Computed values

1. V$_{4}$Ir$_{5}$Ga [P4/mmm, No. 123]: DFT (r2SCAN) electron occupation of the 3d subshell per vanadium atom 3.8, occupied V 3d band center relative to the Fermi level -2.31 eV, electron occupation of the 5d subshell per iridium atom 8.0, occupied Ir 5d band center relative to the Fermi level -3.53 eV, electron occupation of the 4s subshell per gallium atom 1.0, occupied Ga 4s band center relative to the Fermi level -8.23 eV